[ωB97M(2)//PBE0-D3(BJ)] gas-phase reaction Pt(EtCp)Me3 → PtMe3 + EtCp (remark: not checked against measurements; far from the other functionals): bond strength as the dissociation enthalpy at T = 298 K = 344.9 kJ/mol
[CCSD(T)//PBE0-D3(BJ)] gas-phase reaction SnCl2(NH2Me) → SnCl2 + MeNH2 (remark: not checked against measurements): bond strength as the dissociation enthalpy at T = 298 K = 103.2 kJ/mol
[PBE0-D3(BJ)] gas-phase reaction Sn(NMe2)(OiPr)3 → Sn(OiPr)3 + NMe2 (remark: not checked against measurements): bond strength as the dissociation enthalpy at T = 298 K = 229.9 kJ/mol, ΔS of reaction at T = 298 K and p = 1 bar = 190 J/(mol K)
[ωB97M(2)//PBE0-D3(BJ)] gas-phase reaction NbCl4Br → NbCl4 + Br (remark: not checked against measurements): bond strength as the dissociation enthalpy at T = 298 K = 219.4 kJ/mol
[ωB97M(2)//PBE0-D3(BJ)] the gas-phase reaction AgMe → Ag + Me: bond strength as the dissociation enthalpy at T = 298 K = 184.0 kJ/mol
[ωB97M(2)//PBE0-D3(BJ)] gas-phase reaction TaF4(NH2) → TaF3(NH2) + F: bond strength as the dissociation enthalpy at T = 298 K = 605.2 kJ/mol
[r2SCAN-D4//PBE0-D3(BJ)] gas-phase reaction NbHF4 → NbF4 + H (remark: not checked against measurements): bond strength as the dissociation enthalpy at T = 298 K = 239.2 kJ/mol
[ωB97M(2)//PBE0-D3(BJ)] gas-phase reaction In(NH2)(NMe2)2 → In(NMe2)2 + NH2 (remark: not checked against measurements): bond strength as the dissociation enthalpy at T = 298 K = 299.5 kJ/mol
[PBE0-D3(BJ)] the gas-phase reaction Se(SiMe3)Cl → SeCl + SiMe3: bond strength as the dissociation enthalpy at T = 298 K = 319.7 kJ/mol, ΔS of reaction at T = 298 K and p = 1 bar = 157 J/(mol K)
[r2SCAN-D4//PBE0-D3(BJ)] gas-phase reaction AlMe2Cl(PH3) → AlMe2Cl + PH3 (remark: this method missed its lab check): bond strength as the dissociation enthalpy at T = 298 K = 52.4 kJ/mol
[r2SCAN-D4//PBE0-D3(BJ)] gas-phase reaction AsH2(hmds) → AsH2 + hmds, hmds: bis(trimethylsilyl)amido (remark: not checked against measurements): bond strength as the dissociation enthalpy at T = 298 K = 259.6 kJ/mol
[ωB97M(2)//PBE0-D3(BJ)] gas-phase reaction Mo(NtBu)2(Me-amd)2 → Mo(NtBu)2(Me-amd) + Me-amd, Me-amd: N,N'-dimethylacetamidinato (remark: not checked against measurements): bond strength as the dissociation enthalpy at T = 298 K = 306.8 kJ/mol